Computed values

crystal  space group  system  functional  work function Φ [eV]
Ti5WRu4(110) surface  P4/mmm  8.6 Å thick  r2SCAN meta-GGA  4.63